First-principles data

Within HSE, C12H19N3O4 (Pc, no. 7) is found to have a calculated band gap of 2.80 eV.

Within r²SCAN, Pd6Au3Sb (P21/m, no. 11) is found to have a 5p orbital population per Sb atom (occupied states) of 3.1 and an occupied Sb 5p band center relative to the Fermi level of -4.74 eV.

Within r2SCAN+U, CoTi3V2(PO4)6 (P1, no. 1) is found to have a cobalt site moment of 2.61 Bohr magnetons.

Within r²SCAN, Zr3Ti3SiAs2 (P-62m, no. 189) is found to have a 4d orbital population per Zr atom (occupied states) of 3.3, an occupied Zr 4d band center relative to the Fermi level of -2.21 eV, a 3d orbital population per Ti atom (occupied states) of 2.9, an occupied Ti 3d band center relative to the Fermi level of -1.76 eV, a 3p orbital population per Si atom (occupied states) of 3.1 and an occupied Si 3p band center relative to the Fermi level of -3.29 eV.

LaAu3Sc4O12 (Im-3, no. 204) was studied in r²SCAN, where its conduction-band effective mass equals 1.40 mₑ.

YSc3 (Imm2, no. 44) was studied in r²SCAN, where its enthalpy of formation equals 0.04 eV per atom.

V3S4 (P63/m, no. 176) was studied in r²SCAN, where its zz component of the V electric-field-gradient tensor in its principal axis system equals -3.37 ×10²¹ V/m², its quadrupole asymmetry parameter for vanadium equals 0.53, its modulus of the vanadium nuclear quadrupole coupling e²Qq/h equals 4.23 MHz and its highest V NQR frequency equals 0.880 MHz.

Within r2SCAN+SOC, Fr3(HSeO4)(SeO4) (Cm) is found to have a magnitude of the valence-band spin splitting of 7 meV and a conduction-electron spin splitting of 0.00 meV.

ordered Hf0.5Ti0.5Pt3 (P4/mmm, no. 123) was studied in r²SCAN, where its N(E_F) including spin-orbit coupling equals 0.13 per eV per atom and its cohesive energy including spin-orbit coupling equals 6.20 eV per atom.

Pd3RhTe2 (Ibam, no. 72) was studied in r²SCAN, where its mean Bader atomic volume of palladium equals 17.2 Å^3, its mean Bader atomic volume of rhodium equals 15.3 Å^3 and its mean Bader atomic volume of tellurium equals 21.6 Å^3.

Zr2Ni3Pt3 (Pmmm) was studied in r²SCAN, where its 4d orbital population per Zr atom (occupied states) equals 3.0, its occupied Zr 4d band center relative to the Fermi level equals -4.17 eV, its 3d orbital population per Ni atom (occupied states) equals 8.9, its occupied Ni 3d band center relative to the Fermi level equals -2.42 eV, its 5d orbital population per Pt atom (occupied states) equals 8.9 and its occupied Pt 5d band center relative to the Fermi level equals -4.66 eV.

Sc4NiRh2Zn (R-3m) was studied in r²SCAN, where its volume per atom equals 16.8 Å³ per atom.